BeB2CN4 [Pmn21] was studied in r²SCAN, where its signed distance to the hull of all other phases (positive above) equals 101 meV per atom.

Na5Ca2N [R-3m] was studied in r²SCAN, where its signed distance to the hull of all other phases (positive above) equals 6 meV per atom.

Ti2Ta2O9 [C2/m] was studied in r²SCAN, where its signed distance to the hull of all other phases (positive above) equals 26 meV per atom.

Ba$_{6}$SrYb$_{2}$Al$_{6}$O$_{18}$ [R-3m] was studied in r²SCAN, where its signed distance to the hull of all other phases (positive above) equals 27 meV per atom.

SrWSiN4 [P63] was studied in r²SCAN, where its signed distance to the hull of all other phases (positive above) equals -17 meV per atom.

CuTaO$_{3}$ [R-3c] was studied in r2SCAN+U, where its signed distance to the hull of all other phases (positive above) equals 47 meV per atom.

Na2Al4O7 [P-1] was studied in r²SCAN, where its signed distance to the hull of all other phases (positive above) equals 41 meV per atom.

Within PBEsol, ScAsS [P3m1] is found to have a signed distance to the hull of all other phases (positive above) of 82 meV per atom and an electronic density of states at the Fermi level N(E$_{F}$) of 0.27 per eV per atom.

Cu$_{2}$SCl [Pmn2$_{1}$] was studied in r²SCAN, where its signed distance to the hull of all other phases (positive above) equals 10 meV per atom and its electronic density of states at the Fermi level N(E$_{F}$) equals 0.66 per eV per atom.

Within r2SCAN+U, CsCuO [I4$_{1}$/acd] is found to have a signed distance to the hull of all other phases (positive above) of 14 meV per atom.

In experiments on Y2S3 (P21/m), the cohesive energy is 5.91 eV per atom (heats of formation). Within r2SCAN+rVV10, yttrium sesquisulfide (Y$_{2}$S$_{3}$) [Pnma] is found to have a signed distance to the hull of all other phases (positive above) of 6 meV per atom and a crystal binding energy relative to isolated atoms of 6.00 eV atom⁻¹.

Within r2SCAN+rVV10, CdIn$_{2}$GeN$_{4}$ [I-42m] is found to have a signed distance to the hull of all other phases (positive above) of 12 meV per atom.

Within r²SCAN, Li$_{2}$Cu$_{5}$S$_{5}$ [C2] is found to have a signed distance to the hull of all other phases (positive above) of 26 meV per atom and an electronic density of states at the Fermi level N(E$_{F}$) of 0.54 per eV per atom.

BiMnO3 [Cc] was studied in r2SCAN+U (remark: with spin-orbit coupling), where its signed distance to the hull of all other phases (positive above) equals 32 meV per atom.

Within r²SCAN, RbNaMgBr2Cl2 [Pmc21] is found to have a signed distance to the hull of all other phases (positive above) of 42 meV per atom.

InGeAsS [P3m1] was studied in r2SCAN+rVV10, where its signed distance to the hull of all other phases (positive above) equals 56 meV per atom.

HgGa$_{2}$Si$_{6}$Se$_{2}$ [R-3m] was studied in r2SCAN+rVV10, where its signed distance to the hull of all other phases (positive above) equals 29 meV per atom.

Within r²SCAN, trimagnesium dinitride (Mg$_{3}$N$_{2}$) [P6$_{3}$/mmc] is found to have a signed distance to the hull of all other phases (positive above) of 67 meV per atom.

Ti4C3 [Cmmm] was studied in r²SCAN, where its signed distance to the hull of all other phases (positive above) equals 38 meV per atom and its electronic density of states at the Fermi level N(E$_{F}$) equals 0.44 per eV per atom.

Within r2SCAN+rVV10, ZnSiSe$_{3}$ [Cm] is found to have a signed distance to the hull of all other phases (positive above) of 75 meV per atom.

AlIrTeO6 [P42nm] was studied in HSE06 (remark: with spin-orbit coupling), where its signed distance to the hull of all other phases (positive above) equals 41 meV per atom.

AgBe3AlO5 [R3m] was studied in r²SCAN, where its signed distance to the hull of all other phases (positive above) equals 28 meV per atom and its crystal binding energy relative to isolated atoms equals 5.84 eV atom⁻¹.

CsFeO$_{2}$ [I-42d] was studied in r2SCAN+U, where its signed distance to the hull of all other phases (positive above) equals -107 meV per atom.

Within r2SCAN+D4, AgGeTe$_{3}$ [R3m] is found to have a signed distance to the hull of all other phases (positive above) of 80 meV per atom and an electronic density of states at the Fermi level N(E$_{F}$) of 0.53 per eV per atom.

InGeSiP [Pmn21] was studied in r2SCAN+rVV10, where its signed distance to the hull of all other phases (positive above) equals 32 meV per atom and its crystal binding energy relative to isolated atoms equals 3.91 eV atom⁻¹.

zirconium mononitride (ZrN) [P6$_{3}$/mmc] was studied in r²SCAN, where its signed distance to the hull of all other phases (positive above) equals 59 meV per atom and its electronic density of states at the Fermi level N(E$_{F}$) equals 0.25 per eV per atom.

tungsten diboride (WB$_{2}$) [R-3m] was studied in r²SCAN (remark: with spin-orbit coupling), where its signed distance to the hull of all other phases (positive above) equals 40 meV per atom.

Pt$_{2}$Sn$_{2}$TeS [P2$_{1}$] was studied in r2SCAN+rVV10 (remark: with spin-orbit coupling), where its signed distance to the hull of all other phases (positive above) equals 51 meV per atom.

Within r2SCAN+U, PbBiCrTiO6 [R3] (remark: with spin-orbit coupling) is found to have a signed distance to the hull of all other phases (positive above) of 47 meV per atom.

Within r²SCAN, Fe$_{3}$Co$_{2}$Ir$_{3}$ [P4/mmm] is found to have a signed distance to the hull of all other phases (positive above) of 64 meV per atom and an electronic density of states at the Fermi level N(E$_{F}$) of 0.61 per eV per atom.

Within r2SCAN+U, BaPb$_{3}$Fe$_{2}$Nb$_{2}$O$_{12}$ [P4$_{2}$nm] is found to have a signed distance to the hull of all other phases (positive above) of 24 meV per atom.

Na$_{3}$Li$_{3}$Lu$_{4}$O$_{9}$ [P2$_{1}$/m] was studied in HSE06, where its signed distance to the hull of all other phases (positive above) equals 29 meV per atom.